crystal & space group & case & method & remark & result \\
\hline
monoclinic FrAlS$_2$ & C2/c, No. 15 & same cell size and shape as FrGaS$_2$ & PBEsol & without LO-TO splitting & top zone-centre optical mode 503 1/cm \\
Fr2KInH2F4 & I4/mmm & - & PBEsol & without LO-TO splitting & top zone-centre optical mode 1668 1/cm \\
monoclinic Ca$_4$SnAs$_7$ & Cm, No. 8 & - & PBEsol & - & bulk modulus B$_0$ 49 GPa \\
monoclinic BiSbSTeSe & Cm, No. 8 & (100) plane strained biaxially by +2%, remaining dimensions unchanged & rVV10 & - & energy relative to the unstrained structure 6.740 meV per atom; mean in-plane stress σ$_∥$ (positive = tensile) 1.675 GPa \\
Cs5AgCl4 & I4/mmm & - & PET-MAD-S 1.6 (machine-learned potential) & - & shear modulus (VRH average) 6.27 GPa; E$_{Hill}$ 16.20 GPa; C$_{11}$ 21.00 GPa; C$_{12}$ 13.91 GPa; C$_{13}$ 4.07 GPa; C$_{33}$ 30.15 GPa \\
monoclinic LiH$_3$S$_2$ & C2/m, No. 12 & - & SevenNet-0+D3(BJ) (machine-learned potential) & - & E$_f$ -0.53 eV atom⁻¹ \\
tetragonal MgAgBi & P4/nmm, No. 129 & - & r²SCAN & - & volume per atom 23.6 Å3/atom \\
monoclinic TaNbW$_2$ & P2/m, No. 10 & - & r²SCAN & - & E$_f$ -0.05 eV atom⁻¹ \\